DFT results

DFT-LDA predicts that Br2IRb (R-3m) has a conduction-band effective mass of 0.87 m0. HISS+SOC gives O8P2SnSr (P-3) a conduction-band effective mass of 0.58 m0. r2SCAN meta-GGA gives Al2CaMg2Se6 (P1) a conduction-band effective mass of 0.33 m0. DFT (PBEsol) predicts that AsBrCaMg (P4/nmm) has a conduction-band effective mass of 0.35 m0. DFT (PBEsol) gives CdMgSSe4TeZn4 (P1) a conduction-band effective mass of 0.11 m0. TM predicts that La2CCl2 (P-3m1) has a conduction-band effective mass of 0.52 m0. r2SCAN meta-GGA gives Ag2AlBS4 (I-4) a conduction-band effective mass of 0.25 m0. DFT-LDA gives Ga2SSeTe2Zn (P1) a conduction-band effective mass of 0.13 m0. r2SCAN meta-GGA gives AlBe4Ir (F-43m) a conduction-band effective mass of 0.20 m0. DFT (PBEsol) predicts that ordered La2Se1.5S1.5 (Pmc21) has a conduction-band effective mass of 0.43 m0. r2SCAN+rVV10 predicts that Mg6O8Pb (Fm-3m) has a conduction-band effective mass of 0.37 m0. r2SCAN meta-GGA predicts that Cd2Cs2OSe2 (C2/m) has a conduction-band effective mass of 0.25 m0.